Relaxed structures from a DFT study of interstitial Ni at the C core of the basal 90° Shockley partial in SiC (P63mc)

They can include metastable forms and reference structures, such as a clean host or a free molecule. Learned potentials proposed many of the starting structures, and made any amorphous part.

The defect in the dipole's cell (C448NiSi448, charge -1, net moment 1 μB), relaxed in r2SCAN:
897
Lattice="19.5304 -20.1947 -1.4829 17.7455 20.1947 1.5496 0 0 12.3107" pbc="T T T"
C 6.989 -2.964 -0.052
Si 5.291 -2.256 -0.055
C 19.093 -17.972 -0.011
Si 20.885 -17.346 -0.007
C 20.975 -15.451 0.007
C 15.686 -15.426 -0.001
Si 17.457 -14.805 0.005
Si 22.765 -14.822 0.015
C 17.498 -12.912 0.02
C 22.811 -12.918 0.031
Si 15.735 -12.282 0.02
Si 21.038 -12.286 0.027
C 10.428 -10.413 0.025
C 15.739 -10.403 0.033
C 21.053 -10.392 0.04
Si 13.965 -9.788 0.033
Si 19.274 -9.764 0.039
Si 24.618 -9.741 0.048
C 8.65 -7.942 0.01
C 13.95 -7.911 0.049
Si 10.421 -7.346 0.034
C 31.814 -5.319 0.034
Si 6.93 -4.838 -0.018
Si 28.184 -4.564 0.038
C 33.736 -2.815 0.01
C 28.174 -2.595 0.012
Si 31.967 -2.148 -0.003
Si 26.38 -12.303 0.051
C 26.397 -10.389 0.052
C 19.258 -7.869 0.052
C 24.619 -7.828 0.057
C 29.973 -7.824 0.051
Si 15.71 -7.278 0.056
Si 21.029 -7.232 0.057
Si 26.402 -7.17 0.06
C 10.412 -5.488 0.051
C 15.669 -5.402 0.077
C 20.98 -5.342 0.071
C 26.389 -5.253 0.069
Si 12.151 -4.832 0.063
Si 17.414 -4.741 0.073
Si 22.748 -4.691 0.077
C 12.104 -2.941 0.087
C 17.312 -2.848 0.09
C 22.632 -2.8 0.098
Si 10.291 -2.414 0.131
Si 15.524 -2.244 0.093
Si 20.811 -2.188 0.092
Si 26.225 -2.063 0.105
C 15.316 -0.353 0.116
C 20.585 -0.306 0.104
Si 13.493 0.267 0.13
Si 18.789 0.317 0.095
Si 24.046 0.366 0.146
C 25.82 -0.221 0.228
C 9.688 -0.521 0.492
C 8.185 -0.558 1.183
C 29.64 -0.191 1.375
Si 18.233 -17.335 1.528
C 18.323 -15.443 1.542
Si 14.828 -14.781 1.541
Si 20.101 -14.812 1.547
Si 7.768 -7.342 1.545
C 7.779 -5.483 1.534
C 4.415 -2.88 1.49
C 31.002 -2.76 1.546
Si 7.855 -2.393 1.485
Si 2.689 -2.216 1.487
Si 34.664 -2.187 1.545
Si 29.212 -2.038 1.521
C 2.864 -0.318 1.47
C 34.875 -0.294 1.518
Si 4.657 0.302 1.455
Si 36.668 0.33 1.53
Si 31.412 0.383 1.468
C 4.891 2.193 1.48
C 31.585 2.274 1.519
Si 6.723 2.796 1.497
Si 33.353 2.878 1.531
Si 28.163 3.014 1.535
C 6.794 4.698 1.52
C 28.177 4.869 1.549
Si 29.945 5.447 1.55
C 12.203 9.774 1.546
Si 10.428 10.442 1.541
Si 15.774 10.402 1.547
C 15.798 12.304 1.533
C 21.1 12.286 1.541
Si 17.582 12.929 1.533
Si 22.872 12.893 1.544
Si 12.242 12.975 1.53
C 17.642 14.821 1.518
C 22.905 14.771 1.528
Si 14.098 15.484 1.513
Si 19.43 15.451 1.517
C 19.545 17.348 1.495
Si 17.8 17.993 1.492
C 23.641 -15.462 1.555
C 14.855 -12.897 1.556
C 20.149 -12.914 1.563
C 25.48 -12.934 1.586
Si 13.088 -12.276 1.556
Si 18.381 -12.287 1.562
Si 23.706 -12.288 1.575
C 13.087 -10.408 1.568
C 18.391 -10.399 1.575
C 23.724 -10.385 1.584
Si 11.313 -9.804 1.565
Si 16.617 -9.774 1.576
Si 21.943 -9.753 1.582
Si 27.291 -9.739 1.593
C 11.303 -7.938 1.574
C 16.599 -7.888 1.591
C 21.933 -7.851 1.593
C 27.298 -7.814 1.596
Si 13.06 -7.304 1.585
Si 18.362 -7.25 1.594
Si 23.712 -7.206 1.598
Si 29.081 -7.164 1.588
C 13.027 -5.43 1.604
C 18.311 -5.364 1.609
C 23.673 -5.31 1.611
C 29.095 -5.233 1.579
Si 9.544 -4.906 1.602
Si 14.765 -4.765 1.607
Si 20.069 -4.717 1.613
Si 30.926 -4.657 1.57
Si 25.453 -4.639 1.616
C 14.665 -2.87 1.624
C 19.953 -2.825 1.629
C 25.357 -2.745 1.642
Si 12.875 -2.279 1.642
Si 18.151 -2.207 1.628
Si 23.499 -2.151 1.639
C 17.944 -0.321 1.637
Si 16.137 0.3 1.644
Si 21.429 0.337 1.644
C 10.48 2.113 1.632
C 15.932 2.193 1.61
C 21.25 2.23 1.617
C 26.428 2.39 1.619
Si 12.286 2.762 1.611
Si 17.7 2.833 1.607
Si 22.991 2.876 1.62
C 12.225 4.665 1.581
C 17.61 4.722 1.59
C 22.92 4.763 1.596
Si 8.603 5.309 1.571
Si 14.011 5.323 1.583
Si 19.378 5.363 1.59
Si 24.666 5.43 1.588
C 8.626 7.233 1.557
C 13.986 7.232 1.568
C 19.336 7.257 1.574
C 24.642 7.304 1.576
C 29.952 7.319 1.565
Si 12.198 7.86 1.559
Si 17.555 7.875 1.568
Si 22.87 7.896 1.575
Si 28.178 7.921 1.566
C 17.548 9.767 1.553
C 22.857 9.771 1.562
Si 21.089 10.398 1.556
Si 26.398 10.386 1.567
C 9.548 -3.068 1.665
C 12.546 -0.393 1.673
C 23.215 -0.278 1.675
Si 26.636 0.533 1.804
Si 10.643 0.22 1.858
Si 7.449 0.214 2.819
C 5.582 -0.356 2.931
Si 28.817 0.542 2.883
C 6.999 -2.98 3.037
Si 5.318 -2.253 3.015
C 32.242 -0.264 3.018
Si 2.033 0.323 3.009
C 7.659 2.116 3.004
C 2.217 2.216 3.017
Si 4.025 2.837 3.019
C 16.891 17.36 3.036
C 19.089 -17.97 3.067
Si 20.881 -17.341 3.071
C 15.686 -15.426 3.077
C 20.972 -15.448 3.086
Si 17.456 -14.804 3.083
Si 22.761 -14.819 3.093
C 17.498 -12.911 3.098
C 22.808 -12.915 3.109
Si 15.734 -12.282 3.097
Si 21.037 -12.285 3.105
Si 26.383 -12.304 3.127
C 10.429 -10.412 3.102
C 15.737 -10.403 3.11
C 21.053 -10.391 3.117
C 26.399 -10.39 3.129
Si 13.964 -9.785 3.109
Si 19.274 -9.763 3.116
Si 24.619 -9.742 3.126
C 8.65 -7.944 3.089
C 13.947 -7.906 3.122
C 19.259 -7.869 3.129
C 24.62 -7.828 3.135
C 29.973 -7.822 3.128
Si 10.423 -7.351 3.115
Si 15.705 -7.267 3.128
Si 21.03 -7.232 3.134
Si 26.403 -7.17 3.137
C 10.416 -5.5 3.137
C 15.657 -5.383 3.143
C 20.981 -5.342 3.147
C 26.389 -5.253 3.147
C 31.814 -5.319 3.112
Si 6.933 -4.85 3.067
Si 12.146 -4.821 3.147
Si 17.406 -4.734 3.146
Si 28.184 -4.564 3.116
C 33.735 -2.815 3.088
C 28.175 -2.595 3.09
Si 31.966 -2.148 3.075
Si 34.029 0.346 3.052
C 18.608 2.214 3.149
C 34.2 2.237 3.07
C 29.006 2.398 3.057
Si 9.527 2.704 3.144
Si 15.018 2.811 3.146
Si 30.761 2.938 3.063
C 9.514 4.636 3.117
C 14.93 4.704 3.125
C 20.275 4.739 3.132
C 25.544 4.833 3.128
C 30.81 4.816 3.085
Si 5.912 5.348 3.056
Si 11.312 5.296 3.117
Si 16.707 5.349 3.125
Si 22.032 5.382 3.131
Si 27.3 5.464 3.096
C 11.305 7.219 3.101
C 16.668 7.248 3.11
C 21.995 7.271 3.116
C 27.294 7.329 3.104
Si 9.526 7.873 3.093
Si 14.881 7.869 3.104
Si 20.219 7.883 3.111
Si 25.52 7.914 3.112
C 9.536 9.793 3.082
C 14.88 9.768 3.089
C 20.207 9.768 3.097
C 25.512 9.779 3.107
Si 13.103 10.415 3.083
Si 18.437 10.401 3.091
Si 23.739 10.39 3.1
C 13.126 12.325 3.071
C 18.456 12.296 3.075
C 23.741 12.265 3.087
Si 14.918 12.942 3.069
Si 20.232 12.917 3.077
C 14.975 14.837 3.055
C 20.284 14.805 3.061
Si 22.063 15.42 3.064
Si 16.775 15.462 3.054
Si 22.749 -4.69 3.154
C 12.088 -2.934 3.181
C 17.293 -2.841 3.16
C 22.634 -2.799 3.174
Si 10.322 -2.393 3.232
Si 15.497 -2.227 3.163
Si 20.813 -2.187 3.167
Si 26.226 -2.063 3.183
C 15.26 -0.341 3.174
C 20.589 -0.304 3.178
Si 13.422 0.273 3.202
Si 18.795 0.321 3.166
Si 24.047 0.367 3.224
C 13.238 2.164 3.155
C 23.865 2.261 3.163
Si 20.361 2.852 3.151
Si 25.572 2.965 3.155
C 25.822 -0.221 3.306
C 9.889 -0.559 3.542
C 8.302 -0.546 4.238
C 2.917 -0.316 4.529
C 29.637 -0.191 4.453
Si 4.745 0.297 4.496
Si 31.41 0.383 4.546
C 4.922 2.19 4.543
Si 18.232 -17.334 4.606
C 23.644 -15.464 4.625
C 18.322 -15.442 4.62
Si 14.828 -14.781 4.618
Si 20.1 -14.811 4.625
C 14.855 -12.897 4.633
C 20.148 -12.912 4.641
Si 13.089 -12.277 4.633
Si 18.38 -12.286 4.639
C 13.088 -10.409 4.644
Si 11.314 -9.806 4.644
Si 7.771 -7.343 4.625
C 7.786 -5.485 4.616
Si 30.925 -4.656 4.648
C 4.433 -2.873 4.564
C 31.002 -2.76 4.624
Si 7.895 -2.382 4.553
Si 2.705 -2.213 4.56
Si 34.662 -2.187 4.624
Si 29.211 -2.038 4.599
C 34.871 -0.294 4.597
Si 36.663 0.332 4.609
C 31.584 2.274 4.597
Si 6.764 2.775 4.551
Si 33.352 2.879 4.609
Si 28.163 3.014 4.612
C 6.808 4.685 4.588
C 28.176 4.869 4.627
Si 8.617 5.295 4.64
Si 29.945 5.447 4.627
C 8.63 7.227 4.63
C 13.989 7.237 4.645
C 29.952 7.319 4.642
Si 12.201 7.865 4.638
Si 17.558 7.877 4.647
Si 28.178 7.921 4.644
C 12.205 9.777 4.624
C 17.549 9.769 4.632
C 22.857 9.77 4.641
Si 10.429 10.445 4.619
Si 15.775 10.404 4.626
Si 21.089 10.397 4.634
Si 26.398 10.385 4.646
C 15.798 12.306 4.611
C 21.099 12.284 4.619
Si 17.582 12.929 4.611
Si 22.871 12.889 4.623
Si 12.242 12.976 4.608
C 17.641 14.821 4.597
C 22.907 14.764 4.608
Si 19.43 15.449 4.597
Si 14.097 15.484 4.591
C 19.543 17.346 4.58
Si 17.798 17.993 4.575
C 17.982 19.89 4.558
C 25.481 -12.936 4.658
Si 23.706 -12.288 4.651
C 18.39 -10.398 4.652
C 23.725 -10.385 4.661
Si 16.616 -9.772 4.651
Si 21.943 -9.753 4.659
Si 27.291 -9.738 4.67
C 11.306 -7.942 4.654
C 16.597 -7.883 4.662
C 21.934 -7.852 4.67
C 27.298 -7.814 4.674
Si 13.061 -7.303 4.661
Si 18.361 -7.249 4.668
Si 23.712 -7.206 4.675
Si 29.081 -7.163 4.666
C 13.031 -5.43 4.679
C 18.31 -5.362 4.68
C 23.674 -5.31 4.688
C 29.095 -5.232 4.657
Si 9.551 -4.907 4.684
Si 14.767 -4.761 4.684
Si 20.069 -4.716 4.687
Si 25.453 -4.639 4.693
C 14.671 -2.868 4.702
C 19.953 -2.824 4.7
C 25.358 -2.745 4.719
Si 12.887 -2.266 4.723
Si 18.15 -2.206 4.695
Si 23.5 -2.151 4.716
C 17.946 -0.32 4.697
Si 16.141 0.304 4.696
Si 21.431 0.338 4.719
C 10.51 2.093 4.718
C 15.945 2.198 4.685
C 21.25 2.231 4.694
C 26.427 2.39 4.696
Si 12.308 2.769 4.694
Si 17.707 2.836 4.684
Si 22.991 2.876 4.697
C 12.234 4.672 4.661
C 17.615 4.725 4.668
C 22.92 4.764 4.674
Si 14.019 5.329 4.661
Si 19.381 5.365 4.668
Si 24.666 5.43 4.666
C 19.338 7.258 4.653
C 24.642 7.304 4.653
Si 22.87 7.896 4.653
C 9.569 -3.073 4.752
C 12.601 -0.38 4.775
C 23.216 -0.277 4.752
Si 26.635 0.533 4.883
Si 10.724 0.196 4.971
Si 7.512 0.215 5.905
C 5.626 -0.353 6.004
Si 28.815 0.542 5.962
C 19.093 -17.97 6.142
Si 20.886 -17.343 6.143
Si 6.945 -4.836 6.145
C 7.028 -2.959 6.114
Si 5.339 -2.247 6.089
C 32.24 -0.264 6.096
Si 2.053 0.323 6.067
Si 34.026 0.347 6.13
C 7.682 2.115 6.077
C 2.224 2.216 6.085
C 34.198 2.238 6.148
C 29.006 2.398 6.135
Si 4.035 2.834 6.081
Si 30.76 2.938 6.141
Si 5.915 5.344 6.123
C 13.126 12.326 6.149
Si 14.918 12.942 6.148
C 14.974 14.837 6.133
C 20.289 14.807 6.139
Si 22.07 15.425 6.14
Si 16.774 15.462 6.133
C 16.888 17.359 6.115
C 15.686 -15.426 6.155
C 20.975 -15.449 6.161
Si 17.456 -14.804 6.161
Si 22.765 -14.822 6.167
C 17.498 -12.911 6.176
C 22.81 -12.918 6.185
Si 15.734 -12.282 6.174
Si 21.038 -12.286 6.183
Si 26.381 -12.302 6.201
C 10.429 -10.413 6.18
C 15.738 -10.404 6.186
C 21.053 -10.392 6.195
C 26.397 -10.388 6.206
Si 13.966 -9.788 6.185
Si 19.275 -9.764 6.193
Si 24.618 -9.741 6.203
C 8.651 -7.943 6.17
C 13.951 -7.911 6.195
C 19.258 -7.869 6.204
C 24.619 -7.827 6.213
C 29.973 -7.823 6.207
Si 10.426 -7.353 6.195
Si 15.707 -7.27 6.202
Si 21.03 -7.232 6.21
Si 26.402 -7.17 6.215
C 10.422 -5.502 6.218
C 15.665 -5.388 6.215
C 20.981 -5.342 6.223
C 26.389 -5.253 6.225
C 31.813 -5.319 6.19
Si 12.156 -4.827 6.223
Si 17.412 -4.736 6.221
Si 22.749 -4.69 6.231
Si 28.183 -4.564 6.194
C 17.309 -2.845 6.232
C 22.634 -2.8 6.25
C 33.734 -2.815 6.166
C 28.174 -2.595 6.168
Si 15.522 -2.229 6.234
Si 20.814 -2.187 6.241
Si 31.965 -2.147 6.153
C 15.326 -0.341 6.234
Si 13.521 0.274 6.248
Si 18.797 0.32 6.236
C 13.262 2.169 6.232
C 18.608 2.213 6.227
C 23.864 2.261 6.241
Si 9.553 2.697 6.219
Si 15.031 2.818 6.224
Si 20.361 2.851 6.23
Si 25.571 2.964 6.233
C 9.522 4.634 6.191
C 14.938 4.71 6.204
C 20.275 4.739 6.211
C 25.544 4.832 6.206
C 30.81 4.816 6.163
Si 11.317 5.3 6.194
Si 16.712 5.352 6.203
Si 22.032 5.382 6.21
Si 27.3 5.464 6.174
C 11.306 7.222 6.178
C 16.67 7.25 6.188
C 21.995 7.271 6.194
C 27.294 7.329 6.181
Si 9.527 7.876 6.166
Si 14.884 7.871 6.182
Si 20.22 7.883 6.19
Si 25.52 7.914 6.19
C 9.536 9.795 6.157
C 14.88 9.769 6.167
C 20.207 9.768 6.176
C 25.512 9.778 6.186
Si 13.103 10.416 6.162
Si 18.437 10.401 6.17
Si 23.739 10.39 6.179
C 18.457 12.297 6.154
C 23.742 12.265 6.166
Si 20.234 12.918 6.155
C 12.11 -2.943 6.256
Si 10.35 -2.395 6.321
Si 26.225 -2.063 6.261
C 20.591 -0.305 6.251
Si 24.045 0.366 6.302
C 25.819 -0.221 6.384
C 9.966 -0.553 6.665
C 8.353 -0.53 7.36
C 29.637 -0.19 7.532
C 4.434 -2.869 7.631
Si 7.925 -2.363 7.642
Si 2.706 -2.212 7.63
C 2.911 -0.315 7.594
Si 4.734 0.3 7.552
Si 31.409 0.383 7.624
C 4.917 2.192 7.608
Si 6.752 2.782 7.609
Si 17.802 17.994 7.648
C 17.993 19.89 7.625
Si 18.235 -17.335 7.682
C 23.646 -15.467 7.702
C 18.324 -15.443 7.697
Si 14.828 -14.781 7.696
Si 20.103 -14.813 7.702
C 14.856 -12.897 7.711
C 20.15 -12.914 7.718
C 25.483 -12.937 7.735
Si 13.089 -12.277 7.711
Si 18.381 -12.287 7.717
Si 23.707 -12.29 7.728
C 13.089 -10.409 7.722
C 18.392 -10.4 7.729
C 23.725 -10.386 7.739
Si 11.315 -9.808 7.722
Si 16.617 -9.775 7.727
Si 21.943 -9.754 7.737
Si 27.29 -9.74 7.748
C 11.308 -7.944 7.732
C 16.599 -7.889 7.737
C 21.933 -7.852 7.748
Si 7.772 -7.335 7.704
Si 13.067 -7.314 7.735
Si 18.362 -7.251 7.744
Si 29.081 -7.164 7.744
C 7.79 -5.472 7.697
C 13.046 -5.449 7.747
C 29.095 -5.233 7.734
Si 30.925 -4.657 7.726
C 31.001 -2.76 7.702
Si 34.664 -2.187 7.7
Si 29.211 -2.038 7.677
C 34.874 -0.294 7.671
Si 36.669 0.332 7.68
C 31.584 2.274 7.675
Si 33.352 2.879 7.688
Si 28.163 3.014 7.69
C 6.805 4.691 7.655
C 12.24 4.677 7.738
C 17.613 4.724 7.748
C 28.176 4.869 7.705
Si 8.609 5.314 7.699
Si 14.021 5.33 7.738
Si 19.38 5.364 7.747
Si 24.665 5.43 7.744
Si 29.945 5.447 7.705
C 8.627 7.237 7.7
C 13.99 7.237 7.722
C 19.338 7.258 7.731
C 24.642 7.304 7.731
C 29.952 7.319 7.72
Si 12.201 7.863 7.716
Si 17.557 7.876 7.726
Si 22.87 7.896 7.731
Si 28.178 7.92 7.721
C 12.204 9.776 7.703
C 17.549 9.768 7.711
C 22.858 9.771 7.72
Si 10.429 10.443 7.697
Si 15.774 10.403 7.706
Si 21.09 10.399 7.713
Si 26.399 10.385 7.725
C 15.799 12.305 7.69
C 21.103 12.287 7.697
Si 17.583 12.929 7.689
Si 22.876 12.894 7.7
Si 12.241 12.976 7.686
C 17.643 14.821 7.674
C 22.916 14.773 7.685
Si 14.097 15.484 7.669
Si 19.432 15.451 7.673
C 19.547 17.348 7.65
C 27.298 -7.815 7.752
Si 23.711 -7.206 7.753
C 18.314 -5.365 7.756
C 23.673 -5.31 7.766
Si 9.561 -4.901 7.764
Si 14.781 -4.774 7.759
Si 20.071 -4.718 7.764
Si 25.452 -4.639 7.771
C 9.594 -3.068 7.838
C 14.708 -2.883 7.773
C 19.96 -2.827 7.777
C 25.356 -2.745 7.797
Si 12.936 -2.287 7.784
Si 18.162 -2.209 7.771
Si 23.497 -2.152 7.794
C 12.756 -0.397 7.778
C 17.968 -0.323 7.773
C 23.212 -0.278 7.83
Si 16.174 0.299 7.768
Si 21.425 0.336 7.798
C 10.535 2.1 7.799
C 15.943 2.194 7.769
C 21.248 2.23 7.773
C 26.427 2.39 7.774
Si 12.319 2.777 7.768
Si 17.706 2.834 7.766
Si 22.99 2.875 7.775
C 22.92 4.763 7.752
Si 10.965 0.205 8.014
Si 26.634 0.532 7.961
Si 7.432 0.241 9
Si 28.815 0.542 9.041
C 5.57 -0.347 9.068
Si 2.046 0.322 9.138
C 7.644 2.139 9.141
C 19.094 -17.972 9.219
Si 20.887 -17.346 9.221
C 20.977 -15.452 9.239
C 15.687 -15.426 9.233
Si 17.457 -14.805 9.238
Si 22.767 -14.824 9.245
C 8.652 -7.943 9.246
Si 6.945 -4.817 9.222
C 7.022 -2.925 9.19
C 33.735 -2.815 9.243
C 28.173 -2.595 9.246
Si 5.323 -2.24 9.159
Si 31.966 -2.147 9.23
C 32.243 -0.264 9.173
Si 34.03 0.346 9.206
C 2.224 2.214 9.159
C 34.201 2.238 9.225
C 29.006 2.398 9.213
Si 4.034 2.831 9.155
Si 9.492 2.761 9.242
Si 30.76 2.938 9.219
C 9.5 4.669 9.243
C 30.81 4.816 9.241
Si 5.917 5.343 9.198
Si 9.525 7.871 9.243
C 9.535 9.792 9.236
C 14.879 9.765 9.247
Si 13.103 10.414 9.24
Si 18.438 10.402 9.247
C 13.126 12.325 9.227
C 18.458 12.298 9.231
C 23.745 12.27 9.243
Si 14.918 12.942 9.226
Si 20.235 12.92 9.232
C 14.975 14.837 9.211
C 20.291 14.809 9.215
Si 22.071 15.429 9.214
Si 16.775 15.463 9.209
C 16.89 17.36 9.189
C 17.499 -12.912 9.253
C 22.812 -12.919 9.263
Si 15.735 -12.282 9.252
Si 21.039 -12.287 9.26
Si 26.381 -12.305 9.281
C 10.429 -10.413 9.258
C 15.739 -10.404 9.265
C 21.053 -10.392 9.273
C 26.397 -10.39 9.284
Si 13.966 -9.788 9.264
Si 19.275 -9.765 9.271
Si 24.618 -9.742 9.281
C 13.951 -7.912 9.277
C 19.257 -7.869 9.283
C 24.619 -7.828 9.29
C 29.973 -7.824 9.284
Si 10.427 -7.353 9.273
Si 15.711 -7.28 9.279
Si 21.029 -7.232 9.289
Si 26.402 -7.17 9.293
C 10.428 -5.503 9.296
C 15.674 -5.405 9.29
C 20.98 -5.343 9.302
C 26.388 -5.253 9.302
C 31.813 -5.319 9.267
Si 12.177 -4.856 9.29
Si 17.419 -4.743 9.299
Si 22.749 -4.691 9.309
Si 28.183 -4.564 9.271
C 12.169 -3.003 9.313
C 17.326 -2.852 9.31
C 22.633 -2.8 9.33
Si 15.546 -2.244 9.312
Si 20.812 -2.189 9.322
Si 26.224 -2.063 9.339
C 15.372 -0.352 9.306
C 20.587 -0.306 9.335
Si 13.57 0.244 9.298
Si 18.792 0.316 9.323
C 13.236 2.132 9.315
C 18.607 2.21 9.308
C 23.864 2.26 9.319
Si 15.015 2.803 9.309
Si 20.36 2.849 9.309
Si 25.571 2.964 9.311
C 14.926 4.696 9.283
C 20.274 4.737 9.29
C 25.544 4.832 9.284
Si 11.306 5.293 9.267
Si 16.704 5.345 9.283
Si 22.032 5.382 9.288
Si 27.3 5.464 9.252
C 11.305 7.218 9.255
C 16.666 7.245 9.267
C 21.995 7.27 9.272
C 27.294 7.328 9.259
Si 14.878 7.863 9.262
Si 20.22 7.883 9.268
Si 25.52 7.914 9.268
C 20.208 9.769 9.254
C 25.512 9.778 9.263
Si 23.741 10.393 9.257
Si 10.437 -2.392 9.385
Si 24.043 0.366 9.38
C 25.817 -0.221 9.462
C 10.575 -0.556 9.646
C 7.945 -0.404 10.631
C 29.639 -0.191 10.609
Si 4.695 0.296 10.641
C 4.425 -2.868 10.708
Si 7.869 -2.31 10.735
Si 2.696 -2.213 10.707
C 2.887 -0.317 10.671
C 34.875 -0.294 10.749
Si 31.412 0.383 10.701
C 4.906 2.187 10.693
Si 6.736 2.784 10.704
C 6.8 4.689 10.74
Si 14.097 15.484 10.746
Si 19.431 15.452 10.748
C 19.546 17.348 10.723
Si 17.801 17.994 10.722
C 17.99 19.89 10.699
Si 18.235 -17.336 10.76
C 23.644 -15.467 10.783
C 18.324 -15.444 10.775
Si 14.828 -14.781 10.774
Si 20.103 -14.814 10.78
C 14.856 -12.897 10.789
C 20.15 -12.915 10.796
C 25.482 -12.936 10.815
Si 13.089 -12.277 10.789
Si 18.381 -12.287 10.795
Si 23.707 -12.289 10.807
C 13.089 -10.409 10.801
C 18.392 -10.4 10.808
C 23.725 -10.386 10.816
Si 11.314 -9.807 10.8
Si 16.617 -9.775 10.808
Si 21.943 -9.754 10.815
Si 27.29 -9.741 10.826
C 11.308 -7.944 10.811
C 16.598 -7.888 10.821
C 21.933 -7.852 10.826
C 27.298 -7.815 10.829
Si 7.77 -7.337 10.778
Si 13.067 -7.313 10.821
Si 18.361 -7.251 10.825
Si 23.711 -7.206 10.831
Si 29.081 -7.164 10.822
C 7.783 -5.476 10.767
C 13.047 -5.444 10.84
C 18.312 -5.366 10.84
C 23.673 -5.31 10.845
C 29.095 -5.233 10.812
Si 9.541 -4.887 10.821
Si 14.802 -4.803 10.84
Si 20.07 -4.718 10.845
Si 30.925 -4.657 10.803
Si 25.452 -4.639 10.849
C 31.002 -2.76 10.779
Si 13.005 -2.374 10.84
Si 34.664 -2.187 10.777
Si 29.211 -2.038 10.755
C 13.002 -0.529 10.837
Si 36.67 0.331 10.758
C 10.282 2.138 10.84
C 15.938 2.188 10.848
C 31.585 2.274 10.753
Si 12.224 2.676 10.835
Si 17.703 2.83 10.844
Si 33.353 2.878 10.765
Si 28.163 3.014 10.768
C 12.193 4.618 10.813
C 17.611 4.72 10.825
C 22.92 4.763 10.83
C 28.176 4.869 10.782
Si 8.606 5.305 10.787
Si 13.994 5.3 10.815
Si 19.378 5.362 10.824
Si 24.665 5.43 10.822
Si 29.945 5.447 10.783
C 8.626 7.23 10.783
C 13.977 7.218 10.8
C 19.336 7.257 10.808
C 24.642 7.304 10.809
C 29.953 7.319 10.798
Si 12.196 7.859 10.793
Si 17.555 7.874 10.803
Si 22.87 7.897 10.808
Si 28.178 7.92 10.799
C 12.203 9.774 10.78
C 17.549 9.767 10.788
C 22.858 9.772 10.796
Si 10.428 10.441 10.775
Si 15.774 10.402 10.782
Si 21.091 10.401 10.79
Si 26.399 10.385 10.801
C 15.799 12.305 10.767
C 21.104 12.29 10.774
Si 17.583 12.929 10.766
Si 22.877 12.9 10.777
Si 12.241 12.975 10.764
C 17.643 14.822 10.751
C 22.917 14.782 10.761
C 9.545 -3.038 10.862
C 14.758 -2.938 10.856
C 19.956 -2.827 10.861
C 25.356 -2.745 10.876
Si 18.156 -2.212 10.858
Si 23.497 -2.152 10.873
C 17.952 -0.326 10.868
C 23.212 -0.278 10.909
Si 9.602 0.35 10.892
Si 16.149 0.293 10.866
Si 21.425 0.336 10.878
C 21.249 2.229 10.851
C 26.427 2.39 10.852
Si 22.99 2.875 10.853
Si 26.635 0.532 11.036
Ni 11.329 -0.632 11.489
Si 28.816 0.542 12.117
C 5.433 -0.355 12.218
Si 7.193 0.241 12.171
Si 2.041 0.32 12.227
C 2.222 2.212 12.242
Si 4.029 2.831 12.244
C 32.244 -0.264 12.25
Si 34.031 0.346 12.284
C 7.583 2.129 12.272
C 34.201 2.237 12.302
C 29.006 2.398 12.29
Si 30.761 2.938 12.296
C 30.81 4.816 12.318
Si 5.914 5.344 12.284
Si 11.299 5.283 12.349
Si 27.3 5.464 12.329
C 11.302 7.211 12.332
C 16.664 7.244 12.342
C 21.995 7.27 12.349
C 27.294 7.329 12.337
Si 9.523 7.869 12.324
Si 14.877 7.861 12.335
Si 20.219 7.883 12.344
Si 25.52 7.914 12.345
C 9.535 9.79 12.314
C 14.878 9.763 12.321
C 20.207 9.769 12.33
C 25.512 9.779 12.34
Si 13.102 10.413 12.317
Si 18.437 10.401 12.324
Si 23.74 10.392 12.333
C 13.126 12.325 12.304
C 18.457 12.298 12.308
C 23.743 12.269 12.32
Si 14.918 12.942 12.302
Si 20.234 12.92 12.309
C 14.975 14.837 12.288
C 20.287 14.809 12.292
Si 22.067 15.429 12.291
Si 16.775 15.463 12.286
C 16.891 17.36 12.267
C 13.216 2.141 12.383
C 18.607 2.211 12.386
C 23.865 2.26 12.396
Si 9.453 2.739 12.392
Si 15.006 2.804 12.374
Si 20.36 2.85 12.386
Si 25.572 2.964 12.388
C 9.489 4.654 12.358
C 14.922 4.695 12.358
C 20.274 4.738 12.366
C 25.544 4.832 12.361
Si 16.701 5.344 12.357
Si 22.032 5.382 12.365
C 17.987 19.889 13.781
